The band of the O-H stretch of weakly hydrogen-bonded OH bonded to Si (the higher in wavenumber of 2 such; 2 modes per cell) at the reacting site after the step O-H* + HfCp2Me2 → O-Hf(C5H5)2Me* + CH4 on (101) surface of α-cristobalite SiO2 with 4.9 Q³ silanols/nm² (slab model with a cell area of 1.6 nm²) was studied in r²SCAN+rVV10 (remark: such values missed their lab check in r2SCAN+rVV10; the product may have lower forms), where its min. harmonic freq. in the band equals 3714 cm^-1, its upper end of the band's harmonic frequency range equals 3727 cm^-1, its harmonic vibrational frequency for an electric field normal to the surface equals 3726 cm^-1 and its harmonic vibrational wavenumber for polarisation in the surface plane equals 3720 cm^-1.
Within r²SCAN+rVV10, the band of the bend of CH bonded to two C and Ru (mixed with the C-C stretch of CH bonded to two C and Ru; the 4th highest in wavenumber of 6 such; 2 modes per cell) at the reacting site after the step RuCp2 → Ru(C5H5)* + C5H5* on bare rhodium (111) substrate (slab model with a cell area of 1.0 nm²) (remark: such values missed their lab check in r2SCAN+rVV10; the product may have lower forms) is found to have a min. harmonic freq. in the band of 1010 cm^-1 and an upper end of the band's harmonic frequency range of 1015 cm^-1.
The band of the twist of CH2 bonded to C and N (mixed with the rock of CH3 bonded to C; wag of CH2 bonded to C and N; 6 modes per cell) at the reacting site after the step Si-H* + Hf(NEt2)4 → Si-Hf(NEt2)3* + HNEt2 on H-passivated Si(100)-2×1 surface made up of H–Si–Si–H dimers (slab model with a cell area of 1.2 nm²) was studied in r²SCAN+rVV10 (remark: the product may have lower forms), where its min. harmonic freq. in the band equals 1291 cm^-1 and its upper end of the band's harmonic frequency range equals 1331 cm^-1.
Within r²SCAN+rVV10, the band of the rock of CH3 bonded to Si (the 2nd highest in wavenumber of 3 such; 2 modes per cell) at the reacting site before the step O-SiMe3* + TiCl4 → O-TiCl3* + SiMe3Cl (earlier: SiMe3(NMe2) binds at O-H and loses NMe2 as HNMe2) on (0001)-oriented α-Al2O3 with a hydroxylated surface (15.3 bridging OH sites/nm²) (slab model with a cell area of 1.4 nm²) (remark: such values missed their lab check in r2SCAN+rVV10) is found to have a min. harmonic freq. in the band of 758 cm^-1 and an upper end of the band's harmonic frequency range of 762 cm^-1.
The band of the C-H stretch of CH bonded to two C and two Mo (4 modes per cell) at the reacting site after the step RuCp2 → Ru(C5H5)* + C5H5* on bare Mo(110) (1.1 nm² cell) was studied in r²SCAN+rVV10 (remark: such values missed their lab check in r2SCAN+rVV10; the product may have lower forms), where its min. harmonic freq. in the band equals 3110 cm^-1 and its upper end of the band's harmonic frequency range equals 3145 cm^-1.
Within r²SCAN+rVV10, the band of the antisymmetric C-H stretch of CH3 bonded to C (4 modes per cell) at the reacting site before the step ZnEt* → Zn* + Et* (earlier: ZnEt2 dissociates at its bond to Et) on bare ruthenium (0001) substrate (slab model with a cell area of 1.0 nm²) (remark: such values missed their lab check in r2SCAN+rVV10) is found to have a min. harmonic freq. in the band of 3040 cm^-1 and an upper end of the band's harmonic frequency range of 3098 cm^-1.
Within r²SCAN+rVV10, the band of the Si-F stretch of F bonded to Si (mixed with the antisymmetric Si-N stretch of NH bonded to two Si; motion of the slab's own bonds; 9 modes per cell) on β-Si3N4(0001) with 6.0 F and 6.0 NH per nm² (slab model with a cell area of 1.5 nm²) (remark: such values missed their lab check in r2SCAN+rVV10) is found to have a min. harmonic freq. in the band of 873 cm^-1, an upper end of the band's harmonic frequency range of 908 cm^-1, a harmonic vibrational frequency for an electric field normal to the surface of 908 cm^-1 and a harmonic vibrational wavenumber for polarisation in the surface plane of 874 cm^-1.
Within r²SCAN+rVV10, the band of the antisymmetric N-C stretch of CH3 bonded to N (mixed with the rock of CH3 bonded to N; the higher in wavenumber of 2 such; 4 modes per cell) at the reacting site after the step Hf(NMe2)4 → Hf(NMe2)3* + NMe2* on unpassivated Ge(100) reconstructed into asymmetric dimers with p(2×2) periodicity (slab model with a cell area of 1.3 nm²) (remark: the product may have lower forms) is found to have a min. harmonic freq. in the band of 1133 cm^-1, an upper end of the band's harmonic frequency range of 1185 cm^-1, a harmonic vibrational frequency for an electric field normal to the surface of 1161 cm^-1 and a harmonic vibrational wavenumber for polarisation in the surface plane of 1169 cm^-1.